Calculated properties

We ran DFT-r2SCAN on α-cristobalite SiO₂(001) (5.3 Å film) and found that its ionization potential (IP) is 8.30 eV. Measurements on SiO2 (amorphous) find an ionisation energy of 9.4 eV.
When orthorhombic Ba₂Sn(010) (space group No. 62) (5.5 Å film) is calculated with DFT-HSE06, the ionization potential (IP) is 2.03 eV.